First-principles data

Within r2SCAN, VPu2Tl3S6 in C2/m is found to have a spin polarization of the current of 100 %.
Within r2SCAN+rVV10, PbTl3I5 in P212121 is found to have a m_e*[010] of 0.55 m_e, an electron effective mass along [100] of 0.83 m_e and an effective mass of electrons along the crystallographic c axis of 1.2 m_e.
Within r2SCAN+rVV10, C3H9Cl2N5 in P-1 is found to have an electron effective mass m* of 2.90 m_e.
Al3ZnPd6 in P21/m was studied in r2SCAN, where its principal component of the electric field gradient at the zinc site equals -1.47 ×10²¹ V/m², its η of the EFG at Zn equals 0.60, its magnitude of the Zn quadrupole coupling constant equals 4.34 MHz and its highest Zn NQR frequency equals 1.23 MHz.
PdTeO4 in C2/c was studied in r2SCAN, where its energy separation between the two highest valence bands equals 0.03 eV.
MoVSrO6 in P1 was studied in r2SCAN+U, where its average net Bader charge per Sr atom equals 1.71 e, its average net Bader charge per V atom equals 2.18 e, its average net Bader charge per Mo atom equals 2.89 e and its average net Bader charge per O atom equals -1.13 e.
Within r2SCAN, Na2RhF8 in C2/m is found to have an electron effective mass m* along a direction tilted 10° from the reciprocal axis a* of 30 m_e and a m_e*[010] of 45 m_e.
In3Sn in C2/m was studied in r2SCAN, where its ΔE_f equals 0.1 eV/atom.
Within r2SCAN, Y2Sc3S4 in P-3m1 is found to have a maximum ρλ over the transport axes of 24.0 ×10⁻¹⁶ Ω m².
MoKSbO5 in P21/c was studied in r2SCAN shifted to the HSE06 gap, where its static index of refraction (electronic only) equals 1.93, its electronic dielectric constant equals 3.72, its refractive index n (λ = 589 nm) equals 1.98, its birefringence Δn at long wavelengths equals 0.027, its birefringence (λ = 589 nm) equals 0.030 and its Abbe number V_d equals 23.
IrCrF6 in R-3 was studied in r2SCAN+U, where its electron effective mass m* equals 3.10 m_e.
Pd12NiMn3 in P4/mmm was studied in r2SCAN, where its DOS at the Fermi level equals 0.87 per eV per atom.
Within r2SCAN, AgPd3Ba6 in P21/m is found to have an average QTAIM atomic volume of Ba of 35.4 Å3, an average QTAIM atomic volume of Pd of 44.4 Å3 and an average QTAIM atomic volume of Ag of 48.2 Å3.
Within r2SCAN, OsAmSr2O6 in P21/c is found to have a spontaneous magnetization of 0.25 T and a Fermi-level spin polarization of 100 %.
Al3RuY2 in R-3m was studied in r2SCAN, where its real relative permittivity (n² − k²) at 633 nm equals -5.0 and its ε_2 at 633 nm equals 16.
Within HSE06, C40H34N4 in P-1 is found to have a calculated direct band gap of 1.84 eV and a calculated SOC-corrected band gap of 1.84 eV.